Calculations on BaHoAuTe3 in Cmcm with r²SCAN+rVV10 yield a hole mass (along a) of 0.18 m_e, a hole mass (along c) of 0.69 m_e and a hole mass (along b) of 0.87 m_e.
Calculations on ErOCl in R-3m with r²SCAN+rVV10 yield a hole mass (in the ab plane) of 3.4 m_e and a hole mass (along c) of 1.7 m_e.
With r2SCAN, we obtain for YSeF in P-6m2 a hole mass (in the ab plane) of 1.2 m_e and a hole mass (along c) of 2.0 m_e.
Calculations on VSbS4 in C2/m with r²SCAN+rVV10 yield a hole mass (along c) of 0.82 m_e, a hole mass (along b) of 2.2 m_e and a hole mass (normal to the bc plane) of 12 m_e.
With r2SCAN, we obtain for Mg2BN2Cl in Pbca a hole mass (along b) of 5.3 m_e, a hole mass (along c) of 8.2 m_e and a hole mass (along a) of 8.8 m_e.
With r2SCAN, we obtain for Sr4PbCeO8 in P2/m a hole mass (at 2° from [10−1]) of 3.6 m_e, a hole mass (at 26° from [101]) of 9.8 m_e and a hole mass (along b) of 11 m_e.
Calculations on Tl2TcCl6 in P-3m1 with r²SCAN+rVV10 yield a hole mass (in the ab plane) of 2.1 m_e and a hole mass (along c) of 15 m_e.
Calculations on AuAmBr6 in C2/m with r²SCAN+rVV10 yield a hole mass (along b) of 6.5 m_e and a hole mass (at 9° from a) of 22 m_e.
With r²SCAN+rVV10, we obtain for K2MnGeTe4 in I-42m a hole mass (in the ab plane) of 1.4 m_e and a hole mass (along c) of 1.3 m_e.
Calculations on CaTiSiO5 in C2/c with r2SCAN yield a hole mass (at 4° from the normal to the bc plane) of 1.8 m_e, a hole mass (at 4° from c) of 3.8 m_e and a hole mass (along b) of 9.2 m_e.
With r2SCAN, we obtain for Sc5Tc2O12 in C2/m a hole mass (along a) of 2.7 m_e, a hole mass (along b) of 8.7 m_e and a hole mass (normal to the ab plane) of 20 m_e.
With r²SCAN+rVV10, we obtain for VOF3 in Cmc21 a hole mass (along c) of 8.7 m_e, a hole mass (along b) of 17 m_e and a hole mass (along a) of 37 m_e.